With RPBE, we obtain for V_Ni in fcc Ni a difference in total spin moment between the defective and perfect supercells, M(defect) − M(perfect) of -0.6 μ_B.
With RPBE, we obtain for V_Fe in ferrite (Fe) (lowest-energy structure on the migration pathway) a difference in total spin moment between the defective and perfect supercells, M(defect) − M(perfect) of 0.2 μ_B.
Calculations on V_Co in Co in Fm-3m (lowest-energy structure on the migration pathway) with RPBE yield a difference in total spin moment between the defective and perfect supercells, M(defect) − M(perfect) of -1.3 μ_B.